First-principles data

| Compound | Space group | System | Method | Result |
|---|---|---|---|---|
| SmCoGa4 | Cmcm | - | r²SCAN | formation energy -0.49 eV/atom |
| Ni3Al15Ge4 | Im-3m | (100) slab, no spin | r²SCAN | surface energy 1.25 J/m2 |